Simulation summary

| Compound | System | Theory | Remark | Binding energy offset of the hafnium 4f7/2 photoemission peak from the substrate's own peak [eV] | Initial-state component of the Hf 4f7/2 binding energy shift with respect to the substrate line [eV] | Core-hole screening contribution to the Hf 4f7/2 BE shift relative to the substrate signal [eV] |
|---|---|---|---|---|---|---|
| hydroxylated monoclinic HfO2(-111), with 2.3 terminal OH and 2.3 bridging OH per nm² | surface Hf atom (bonded to 6 O, and to Cl of the adsorbate; 1.6 Å below the adsorbate-free surface's top heavy atom; one of 2 alike) beside reacted SOCl2 (split into ClOS (on Hf and O) and Cl (on Hf)), coverage 0.76 per nm² | r²SCAN ΔSCF on r²SCAN+rVV10 geometries | its lab check passed, but had no case like this; other products may be lower; less sure for a transition metal in a compound | 0.19 | 0.11 | 0.08 |